Computed values

amorphous Ga-Zn-O with Ga:Zn = 1:1, O atom (neighbours Ga at 1.88 Å (which has 4 O), Ga at 1.91 Å (4 O), Zn at 1.91 Å (3 O); 2.35 Å from the defect) at an O vacancy (charge +2; the missing O was bonded to 1 Ga and 3 Zn; nearest metals Ga at 2.1 Å, Zn at 2.2 Å, Zn at 2.3 Å, Zn at 2.4 Å and Zn at 3.7 Å), 1 eV broadening, energy scale calibrated to ZnO's measured peak / LAK with a full core hole on r²SCAN geometries (remark: such values missed their lab check; a learned potential made the glass) / peak energy of the O K-edge absorption (5th of 5 peaks): 546.9 eV
amorphous phase of InGaZnO4 (270 K/ps quench), O atom (neighbours Ga at 1.88 Å (which has 5 O), In at 2.01 Å (5 O), In at 2.09 Å (6 O)), defect-free, quenched sample 8, rearranged to a lower form, 1 eV broadening, energy scale calibrated to ZnO's measured peak / r²SCAN with half a core hole (remark: such values missed their lab check; a learned potential made the glass) / peak energy of the O K-edge absorption (5th of 5 peaks): 544.9 eV